DFT results

We ran RPBE on rescaled r2SCAN geometries on the Mn_Co-O_i pair in cubic Co in Fm-3m, cubic (108 sites, d = 3.98 Å, 1 shared host neighbour, O 6-fold coordinated by Co, parallel magnetic moments) (remark: not checked against measurements) and found that its pair binding energy (positive when binding is favorable) is -0.032 eV.

When the Mo_Ru-C_i pair in hexagonal Ru in P6<sub>3</sub>/mmc, hexagonal (supercell of 96 sites, pair distance 2.06 Å, 4 shared host neighbours, C with 5 neighbouring Ru) is calculated with RPBE on rescaled r2SCAN geometries (remark: not checked against measurements), the pair binding energy (positive when binding is favorable) is 0.191 eV.

We ran RPBE on rescaled r2SCAN geometries on the Ti_Rh-H_i pair in cubic Rh in Fm-3m, cubic (supercell of 108 sites, pair distance 1.90 Å, 3 shared host neighbours, H with 3 neighbouring Rh) (remark: not checked against measurements) and found that its pair binding energy (positive when binding is favorable) is -0.220 eV.

When the substitutional Si-Ti pair (both on Cu sites) in cubic Cu in Fm-3m, cubic (separated by 2.63 Å, their lattice sites by 2.53 Å, 4 host atoms adjacent to both, 108-site supercell) is calculated with r²SCAN (remark: this method missed its lab check on indium's pairs in Cu and Ag), the pair binding energy (positive when binding is favorable) is 0.087 eV.